Computed values

Formula & Case & Functional & Remark & Initial-state ΔBE(O 1s) vs. the O mean in the defect-free film [eV] & Initial-state contribution to the O 1s binding energy shift, referenced to the same atom with no defect present [eV] \\
\hline
InGaZnO$_4$ with an amorphous structure & O atom (bonded to 1 In and 2 Ga; 3.04 Å from the defect) at interstitial H (charge -1; as a hydroxyl; nearest metals Ga at 2.4 Å, Ga at 2.6 Å, Zn at 2.9 Å, In at 2.9 Å and Zn at 3.0 Å) & DFT (r2SCAN) & not checked against measurements; a learned potential made the glass; it may ionize in a larger cell; metals trap two of the electrons, and in HSE06 such forms are almost never as stable as charge +1; includes a lasting rearrangement of the glass; without the cell's charged background, about 0.2 eV higher per unit of positive charge; with the core hole its sign may differ & 0.22 & 0.30 \\